DFT results

Q: What does HSE give for the (10-10) surface of Ba2Pt3Zn6 [P-62m] (20.3 Å film) (remark: doubtful: it includes the strain energy of another functional's geometry)?
A: The surface energy σ is 0.67 J m⁻².

Q: What does r²SCAN give for the (100) face of CoAlGe [P4/nmm] (t<sub>film</sub> = 11.7 Å)?
A: The surface energy σ is 1.63 J m⁻².